{"compound": "Al_Mo at the (112)[1-10] STGB in C11b MoSi2", "system": "solute coverage 2.44 atoms/nm²", "method": "LAK + Landauer transport", "remark": "the same calculation in r2SCAN missed its lab check on pure metals' clean boundaries; may not be converged; sensitive to the cell, as the crystal has few channels", "ΔRA relative to the clean boundary [fΩ m²]": 4.8, "area-specific resistance [fΩ m²]": 21.2, "1 − T̄ (T̄ = mean electron transmission probability) [%]": 71.1, "area-normalised Landauer conductance, G/A [×10¹⁵ S/m²]": 0.03361}
{"compound": "amorphous InZnO_x (In/Zn = 1/1)", "system": "O atom (bonded to 4 In at 2.08 to 2.28 Å), non-defective cell, melt-quench realization 3", "method": "LAK on r2SCAN geometries", "remark": "such values missed their lab check; a learned potential made the glass", "¹⁷O NMR quadrupolar coupling parameter C_Q [MHz]": 2.19}
{"compound": "Cl-passivated Si(111) (one Cl per top-layer Si)", "system": "recoil ejection of SiCl from the surface, surface-normal impulse toward the vacuum on all of SiCl, linked to the slab by 3 Si–Si bonds, its Si located 2.06 Å below the uppermost atom, 1.15 nm² cell at 0 K", "method": "RPBE on r2SCAN geometries", "remark": "the same calculation in r2SCAN missed its lab check on differences between elements' cohesive energies", "single-point removal energy of neutral SiCl with no geometry optimization [eV]": 5.08}
{"compound": "a-In-Zn-O (In:Zn = 2:1) containing an H_i defect", "system": "structure 5, 168 atoms per cell", "method": "DD-PBE0 + transition-state theory with r2SCAN prefactors", "remark": "a learned potential made the glass; the activation energy is too high, to judge by measurements", "Arrhenius Ea of defect diffusivity D, charge +1, 100–400 °C [eV]": 1.35, "lg(D0 / cm² s⁻¹), charge state +1, Arrhenius fit over 100–400 °C": -1.1}